Computed values

Task: estimate the HSE06 hybrid DFT result for hexagonal Si2W (0001) (#180) (thickness t = 8.9 Å).
Answer: work function 4.29 eV
When Si2W (I4/mmm) is measured, the work function is 4.62 eV.

Q: What does HSE06 hybrid DFT give for a neutral Al vacancy (next to 1 N and 3 O) in Al3NO3 (R-3m) (28-atom cell)?
A: The net spin moment of the cell is 3 μB and the largest spin moment on one atom is 0.642 μB.

Q: What does DFT (PBEsol) give for V substituting for Cr in CrB4 (Immm) (25% V)?
A: The density of states within about 0.4 eV of the Fermi level is 0.189 states/eV per atom.

Task: estimate the WC+SOC result for a (0001) film of Li5In4 (about 9 Å thick ({111} on the underlying cubic axes), with Cd for the outermost Li) (remark: doubtful).
Answer: density of states within about 0.2 eV of the Fermi level 0.235 states/eV per atom

Q: What does WC give for BaS (11-20) (#194) (thickness t = 4.4 Å)?
A: The ionization potential is 4.36 eV.
As measured, BaS (cubic, Fm-3m) has an ionisation energy of 4.9 eV (298 K, photoelectric threshold).

Q: What does PET-OMat-S (machine-learned potential) give for a 2D slab of Br3ClIn4 (remark: doubtful: the cell and its end members may not have kept one structure)?
A: The energy of mixing from InCl and InBr as such sheets is 3.939 meV/atom.

Task: estimate the DFT (PBEsol) result for NiPdSi (10-10) (#189) (thickness t = 16.0 Å) (remark: doubtful: it includes the strain energy of another functional's geometry).
Answer: surface energy 2.17 J/m2

Task: estimate the DFT (PBE) result for Mo2S5Se3SnTa (#156).
Answer: density of states within about 0.4 eV of the Fermi level 0.328 states/eV per atom

Q: What does DFT (PBEsol) give for Co3NiSi8 (#65)?
A: The lattice constant a is 7.538 Å, the lattice constant b is 10.64 Å and the lattice constant c is 3.757 Å.

Task: estimate the r2SCAN meta-GGA result for a (0001) slab of Ag (film thickness ~10 Å).
Answer: theoretical band gap 0.00 eV

Q: What does BLYP give for N2Ti3 (0001) (#167) (thickness t = 4.8 Å)?
A: The work function is 4.32 eV.

Q: What does LAK give for C4NbSi3 (#156)?
A: The formation energy is -0.09 eV/atom.

Q: What does r2SCAN meta-GGA give for Si6TaW2 (100) (#12) (thickness t = 11.9 Å)?
A: The density of states within about 0.2 eV of the Fermi level is 0.451 states/eV per atom.

Task: estimate the DFT (PBEsol) result for GeSiZr2 (100) (#31) (thickness t = 11.5 Å).
Answer: work function 3.58 eV

Q: What does optB88-vdW give for the (101) surface of BaCu2As2 (I4/mmm) (3.9 Å film)?
A: The work function is 4.56 eV.

Task: estimate the DFT (PBE) result for Al2CuRu (110) (#123) (thickness t = 6.4 Å) (remark: doubtful).
Answer: density of states at the Fermi level 0.399 states/eV per atom

Q: What does DFT (PBEsol) give for BFe (#62)?
A: The formation energy is -0.45 eV/atom.
When it is measured, the formation enthalpy is -71.1 kJ/mol (298 K).

Task: estimate the optB86b-vdW result for a neutral selenium-on-sulfur antisite defect (SeS) (next to 3 Nb) in NbS2Se2W (#156) (24-atom supercell, referenced to the pure elements) (remark: doubtful: it includes the strain energy of another functional's geometry).
Answer: formation energy 0.64 eV

Task: estimate the MACE-MPA-0 (machine-learned potential) result for a zinc dopant on an indium site (ZnIn) (site 2 of 2) in GaIn5N6 (#157) (sublattice concentration 1/15).
Answer: substitution energy 0.22 eV

Task: estimate the DFT-LDA result for CuTi (11-20) (#187) (thickness t = 5.3 Å).
Answer: density of states within about 0.2 eV of the Fermi level 1.285 states/eV per atom

Task: estimate the rSCAN result for YCl3 (C2/m) (remark: doubtful).
Answer: electron effective mass 1.23 m_e

Task: estimate the DFT (PBE) result for Al2In2OS5 (100) (#5) (thickness t = 4.5 Å).
Answer: electron affinity 5.14 eV

Task: estimate the SCAN result for Ta substituting for Zr (site 2 of 2) in ZrSnSSe3 (Cm) (1 in 6) (remark: doubtful: it includes the strain energy of another functional's geometry).
Answer: substitution energy 2.39 eV

Task: estimate the PW91 result for the (100) surface of RuB2 (Pmmn) (5.7 Å film).
Answer: work function 5.11 eV

Task: estimate the HSE06@PBE result for CdTe2Zn (010) (#8) (thickness t = 11.1 Å).
Answer: ionization potential 5.67 eV

Task: estimate the PET-OMat-S (machine-learned potential) result for a neutral silver vacancy (VAg) in AgAlO2 (#194) (32-atom supercell, referenced to the pure elements).
Answer: formation energy 0.80 eV

Q: What does DFT (PBEsol) give for a strontium dopant on a potassium site (SrK) (4-fold site) in K3O8Ta (#121) (sublattice concentration 1/6)?
A: The net spin moment of the cell is 1 μB and the largest spin moment on one atom is 0.104 μB.

Q: What does r2SCAN meta-GGA give for HfRhSi (#189)?
A: The density of states within about 0.4 eV of the Fermi level is 0.506 states/eV per atom.

Task: estimate the DFT (PBE) result for Na2O3Te (100) (#28) (thickness t = 10.6 Å).
Answer: surface energy 0.33 J/m2

Task: estimate the DFT-LDA result for a neutral Ca vacancy in Na4CaCS (P-6m2) (28-atom cell) (remark: doubtful).
Answer: density of states within about 0.4 eV of the Fermi level 0.313 states/eV per atom

Task: estimate the DFT (PBE) result for a neutral boron self-interstitial (B_i) in w-BN (supercell of 48 atoms, under nitrogen-rich conditions) (remark: doubtful: the cell isn't fully relaxed).
Answer: formation energy 13.94 eV

Task: estimate the optB88-vdW result for CdSiSeTe2 (R3m).
Answer: volume 27.4 Å³/atom